Calculated properties

Task: estimate the r2SCAN+rVV10 result for TlLiTeSe₃ [Cmcm].
Answer: electronic density of states N(EF) with SO coupling 0.15 per eV per atom

Q: What does r²SCAN give for Al₄Ga₃V₂ [C2/m]?
A: The mean atomic volume is 14.7 A^3/atom.